We ran r²SCAN+rVV10 on Cl₈H₂NpTl [#2] and found that its formation energy is -1.4 eV per atom.
We ran r²SCAN+rVV10 on C₉H₁₀CeNO₁₂ [#2] and found that its formation energy is -1.1 eV per atom.
We ran r²SCAN+U on Li5UO5 [C2/m] and found that its formation energy is -2.6 eV per atom.
We ran r²SCAN on AgBiCuO₄ [#74] and found that its formation energy is -0.7 eV per atom.
We ran r²SCAN on FeGeIrTi [#216] and found that its formation energy is -0.5 eV per atom.
We ran r²SCAN on CaLaPd5Sn2 [P4/mmm] and found that its formation energy is -0.7 eV per atom.
When GaNiY₄ [#11] is calculated with r²SCAN, the formation energy is -0.3 eV per atom.
When Cs₄La₃PaSe₈ [#166] is calculated with r²SCAN+rVV10, the formation energy is -1.9 eV per atom.
When VWNi6 [Pmm2] is calculated with r²SCAN, the formation energy is -0.1 eV per atom.
When AlClCu₆O₈ [#166] is calculated with r²SCAN, the formation energy is -1.1 eV per atom.
When Fr₂MnS₂ [#72] is calculated with r²SCAN+rVV10, the formation energy is -1.3 eV per atom.
When Cs4Sn3Br10 [I4/mmm] is calculated with r²SCAN+rVV10, the formation energy is -1.4 eV per atom.
When BaLiS₃Sb [#55] is calculated with r²SCAN+rVV10, the formation energy is -1.4 eV per atom.
When RhRuSnTi [#216] is calculated with r²SCAN, the formation energy is -0.6 eV per atom.
We ran r²SCAN on AgMg2PuO6 [R3] and found that its formation energy is -2.2 eV per atom.
When Ag₂Cl₆CuPd [#1] is calculated with r²SCAN+rVV10, the formation energy is -0.7 eV per atom.
When COTi₃ [#15] is calculated with r²SCAN, the formation energy is -1.6 eV per atom.
We ran r²SCAN+rVV10 on Cl₄F₂GeTl₂ [#12] and found that its formation energy is -1.6 eV per atom.
When Au₄Pd₂Pu [#139] is calculated with r²SCAN, the formation energy is -0.4 eV per atom.
We ran r²SCAN on Ba6PdAg2Au [P21/c] and found that its formation energy is -0.4 eV per atom.
When Au₂BaMg₄ [#136] is calculated with r²SCAN, the formation energy is -0.5 eV per atom.
We ran r²SCAN on NiRhSi [#129] and found that its formation energy is -0.7 eV per atom.
When TaIrPd [Cmcm] is calculated with r²SCAN, the formation energy is -0.6 eV per atom.
When AmEuO₆TiZr [#216] is calculated with r²SCAN+U, the formation energy is -3.4 eV per atom.
We ran r²SCAN on Ca₃Ni₂Si₂ [#57] and found that its formation energy is -0.5 eV per atom.
We ran r²SCAN on AgInScZn [#216] and found that its formation energy is -0.3 eV per atom.
We ran r²SCAN on Ca2Pd2Si [Immm] and found that its formation energy is -0.8 eV per atom.
When Hf₂Rh₃ [#12] is calculated with r²SCAN, the formation energy is -0.9 eV per atom.
We ran r²SCAN on Ca8CuGa2 [C2/m] and found that its formation energy is -0.2 eV per atom.
When As₄Au₃MgSr₂ [#115] is calculated with r²SCAN, the formation energy is -0.7 eV per atom.
We ran r²SCAN on Y9AlSi3S21 [R3] and found that its formation energy is -1.9 eV per atom.
When Ga₃NiSc₃Si₂ [#189] is calculated with r²SCAN, the formation energy is -0.7 eV per atom.